crystal & space group & case & functional & remark & result \\
\hline
gaseous IrMe2 & - & name: dimethyliridium & ωB97X-D3(BJ) & - & Ir partial atomic charge (Hirshfeld) 0.16 e; Hirshfeld charge per methyl ligand -0.08 e; spin population (Hirshfeld) of the iridium atom 0.98; Hirshfeld spin population per CH3 ligand 0.01 \\
amorphous InGaZnO4 with 6.9 OH per nm² & - & Cl atom (bonded to Ga of the surface) of reacted Si2Cl6 (split into Cl5Si2 (on O) and Cl (on Ga)), coverage 0.86 per nm² & HSE06 ΔSCF on r2SCAN+rVV10 geometries & not checked against measurements; one small patch, and a learned potential made the glass; the surface is metastable, as it has a lower form; other products may be lower & Cl 2p3/2 core-level shift with respect to Si-bound Cl in gaseous Si₂Cl₆ -2.92 eV \\
gaseous Al(NMe2)3⁻ & - & doublet, anion of: tris(dimethylamido)aluminium & ωB97X-D3(BJ) & the ion is at best metastable & Al partial atomic charge (Hirshfeld) 0.19 e; Hirshfeld charge q(NMe2) of each dimethylamido ligand -0.39 e; spin population (Hirshfeld) of the aluminum atom 0.67; net Hirshfeld spin per N(CH3)2 fragment 0.11 \\
Ti_2 cluster on monolayer WSe₂ & - & unreacted with the surface & rev-vdW-DF2 & the same calculation in r2SCAN+rVV10 missed its lab check & energy of the heaped or upright form less the flat-lying form 0.77 eV \\
amorphous mixed oxide of indium, gallium and zinc in the atomic proportions 3:2:1 & - & O atom (neighbours Ga at 1.85 Å (which has 3 O), In at 2.10 Å (5 O), In at 2.14 Å (5 O); 2.1 Å from the defect) at an O vacancy (charge +1; the missing O was bonded to 3 In and 1 Ga; nearest metals Ga at 1.5 Å, In at 1.9 Å, In at 2.3 Å, In at 2.9 Å and Ga at 3.7 Å) & DFT (r2SCAN) & not checked against measurements; a learned potential made the glass; this form is never the stable one in HSE06 & oxygen-17 isotropic hyperfine coupling (HFC) -51.2 MHz; principal ¹⁷O hyperfine coupling constant of smallest magnitude -40.6 MHz; intermediate-magnitude principal value of the ¹⁷O hyperfine tensor -41.0 MHz; ¹⁷O hyperfine coupling A_zz (largest-magnitude principal value) -72.1 MHz \\
cubic rhodium & Fm3̄m & boron interstitial at an edge dislocation with Burgers vector b = 1/2⟨110⟩, Burgers vector 1/2⟨110⟩, line along ⟨112⟩, glide plane (111), one defect per 9.3 Å of line & r2SCAN on PBEsol geometries & this method missed its lab check in other metals & binding energy to the dislocation (positive = attractive) 0.79 eV \\
gas-phase reaction WOBr₂⁻ → WOBr⁻ + Br & - & - & ωB97M-V//ωB97X-D3(BJ) & not checked against measurements; a ground state's spin is unsure & D(0 K) 4.06 eV \\
dissociative (e,2e) ionization of gas-phase GaBr₃(C₂H₄) to C₂H₄⁺ and neutral GaBr₃ & - & - & ωB97M-V//ωB97X-D3(BJ) & not checked against measurements & 0 K thermochemical threshold energy 10.64 eV \\
clean (001) surface of germanium with 2×1 periodicity & - & reaction Ge2H6(g) → Ge2H5* + H* (dissociative adsorption) at the two atoms of one dimer (bare Ge and bare Ge), 2.56 nm² cell & HSE06-D3(BJ)//r2SCAN+rVV10 & r2SCAN+rVV10 missed its lab check on barriers & energy barrier measured from the adsorbed state 0.68 eV; E_TS relative to separated reactants -0.11 eV; reverse activation energy 2.02 eV; E_a,overall (largest energy increase from any state to a later one) 0.68 eV \\
β-Si₃N₄(0001) surface with 6.0 NH₂ and 6.0 NH groups per nm² & - & etch step (*N)2SiF2 + Cl2(g) → (*N)SiClF2 + *NCl (Cl2 breaking the Si-N back bond; once the site has reacted with 1 HF; the site also has a dative bond to *NH2), 1.50 nm² cell & r2SCAN+rVV10 & not checked against measurements & adsorption energy before reaction (negative if bound) -0.60 eV; reaction energy relative to the separated reactants 0.61 eV \\
gas-phase dissociative ionization e⁻ + Si(iBu)F3 → Si(iBu)F2⁺ + F + 2 e⁻ & - & - & ωB97M-V//ωB97X-D3(BJ) & not checked against measurements & 0 K thermochemical threshold energy 13.97 eV \\
a free-standing (101) film of 8 cation layers cut from tetragonal (P42/nmc) ZrO2 & - & indexed on a 3.6 × 3.6 × 5.2 Å cell, in-plane lattice relaxed, with areas as cut, bare & one-shot HSE06 on r2SCAN+rVV10 orbitals and geometries & not checked against measurements; the k-mesh can miss a band edge & VBM depth below the mean vacuum level of the two faces 8.07 eV; electron affinity χ (two-surface average) 2.58 eV; calculated E_g (counting any surface states) 5.5 eV \\
surface of dried amorphous SiO₂, with exposed Si atoms under strain and 1.4 free OH per square nanometre & - & F atom (bonded to Si of the surface; one of 2 alike) of reacted HfF4 (split into F2Hf (on O) and 2 × F (on Si)), coverage 0.69 per nm² & PBEsol ΔSCF on r2SCAN+rVV10 geometries & not checked against measurements; one small patch, and a learned potential made the glass; the surface is metastable, as it has a lower form; other products may be lower & F 1s core-level shift with respect to Hf-bound F in gaseous HfF₄ -0.29 eV \\
Al(NMe2)3 adsorbed on bare anatase TiO2(101) & - & coverage 0.86 per nm², intact & r2SCAN+rVV10 & the gap nearly closes, so it's sensitive to the cell and method; at best metastable, as a reacted form is lower in r2SCAN+rVV10 & energy cost of deforming the surface to its adsorbed geometry 2.01 eV; adsorbate deformation energy 3.11 eV; interaction term of the adsorption energy, with adsorbate and surface in their deformed geometries -8.27 eV; nonlocal vdW term of the adsorption energy -0.87 eV \\
cubic indium phosphide & F4̄3m & under a constant hydrostatic pressure of 4 GPa, in tension along [100], other stresses relaxed, stress and strain counted from the hydrostatic state & DFT (r2SCAN) & on a k-mesh that may miss the band edges; past the first instability in r2SCAN & calculated energy gap E_g at tensile strain ε = 27.5% 0.00 eV; calculated energy gap E_g at tensile strain ε = 30% 0.00 eV; calculated energy gap E_g at tensile strain ε = 32.5% 0.00 eV; calculated energy gap E_g at tensile strain ε = 35% 0.00 eV; calculated energy gap E_g at tensile strain ε = 37.5% 0.00 eV \\
HF-mediated Si–O bond scission in the SiO₂ model cluster Si(OSiH₃)(OH)₂-OSiH₃ in water & - & 6 further explicit waters, etchant at 1 mol/L, associative path & ωB97M-V/SMD//B3LYP-D4 & this method missed its lab check & complexation free energy at 25 °C (reactant complex minus separated reactants) 23.1 kJ mol⁻¹; ΔG of TS1 for Si-F bond formation at 25 °C with respect to the separate reactants 59.3 kJ mol⁻¹; ΔG for forming the first intermediate, an adduct, from the separate reactants at 25 °C 41.0 kJ mol⁻¹; free energy of the second transition state (2 hydrogen transfers) with respect to the isolated reactants at 25 °C 42.1 kJ mol⁻¹; ΔG(separated reactants → adduct Int2) at 25 °C 38.4 kJ mol⁻¹; product-complex free energy at 25 °C, referenced to the free reactants 16.9 kJ mol⁻¹ \\
w-Al₀.₈₃Sc₀.₁₇N:Lu with Lu at 8.33% of cation sites & - & stress-free, one quasi-random Al36Sc8Lu4N48 cell & DFT (LDA) & the same calculation in r2SCAN+rVV10 missed its lab check & k_t^2 18.3 % \\
amorphous In-Ga-Zn oxide (In:Ga:Zn = 1:1:2) & - & Zn atom (bonded to 4 O; 3.95 Å from the defect) at interstitial H (charge -1; as H on metal; nearest metals Ga at 1.6 Å, Zn at 2.1 Å, Zn at 3.0 Å, In at 3.2 Å and Zn at 3.3 Å) & HSE06 on r2SCAN geometries & such values missed their lab check; a learned potential made the glass; usually not the lowest form at this charge; includes a lasting rearrangement of the glass & ⁶⁷Zn quadrupolar coupling constant C_Q -24.5 MHz \\
initially bare Si0.5Ge0.5(100), with buckled dimers (p(2×2)), after adsorbing 4.9 Br per nm² & - & removal of one surface atom as GeBr(g), 1.23 nm² cell & r2SCAN+rVV10 & not checked against measurements; an upper bound; one random arrangement of the alloy & energy of removal at the most favourable site found, using surface ligands where any are needed 4.93 eV \\
wurtzite AlN with La on 16.7% of the cation sites & - & (0001) film at -2% biaxial strain, one quasi-random Al40La8N48 cell, single domain & DFT (PBEsol) & the same calculation in r2SCAN+rVV10 missed its lab check & substrate-clamped piezoelectric constant d33,f in the out-of-plane direction 3.25 pm/V \\
bixbyite In2O3 & Ia-3 & vacancy of In next to a vacancy of O, charge -1, on the In site with 6 O at 2.13 to 2.23 Å, atom: In with 6 O at 2.07 to 2.28 Å, 3.3 Å from the defect & r2SCAN ΔSCF & such values missed their lab check, which had only other elements & ΔE_B(In 3d) relative to the same site in the perfect lattice -0.81 eV; In 3d BE shift referenced to the mean over In sites in the pristine host -0.85 eV; initial-state In 3d binding-energy shift with respect to the corresponding site in the pristine crystal -0.82 eV; final-state contribution to the In 3d core-level shift relative to the same site in the perfect crystal 0.01 eV \\
Pd(111) slab with a single I-for-Pd substitution at 2.3 Å depth & - & - & r2SCAN+rVV10 on rescaled rev-vdW-DF2 geometries & the same calculation in rev-vdW-DF2 missed its lab check on pure metals & incorporation energy of I in place of Pd (I supplied by gaseous HI minus ½ H₂, displaced atom going to crystalline Pd) 0.29 eV; impurity segregation energy, E(this site) − E(same site type 4.5 Å deep) -0.11 eV \\
near-interface dangling-bond defect on a C atom bonded to three Si atoms, in SiO₂ on the polar (0001)/(000-1) surfaces of 4H-SiC & - & 0.8 Å into the 4H-SiC from interface 2, the C face, (000-1), of 4H-SiC against SiO2, total charge +1, reaction: among the atoms of C-H + H in a bond of the channel, a step that breaks C-H and Si-H and forms C-H and C-Si & DFT (r2SCAN) & one path at one site in one model; a more direct path may be much lower; the reactants have a lower arrangement; the same calculation in HSE06 missed its lab check & ΔE‡ (forward) 0.65 eV \\
reaction CoCl* + H* → Co* + HCl* on Si-terminated CoSi2(111) precovered with 8.1 Cl per nm² & - & 1.12 nm² cell & harmonic transition-state theory on RPBE//rev-vdW-DF2 & the layer rearranges into a higher form than its reference, and a lower one may exist; the surface itself rearranges; only an estimate, as no saddle converged; may be too fast, as any rise to the separated fragments isn't counted & log10 of the site-normalized forward rate constant in s⁻¹ at unit coverages, 200 °C 3.7; log10 of the site-normalized forward rate constant in s⁻¹ at unit coverages, 300 °C 5.4; log10 of the site-normalized forward rate constant in s⁻¹ at unit coverages, 400 °C 6.6 \\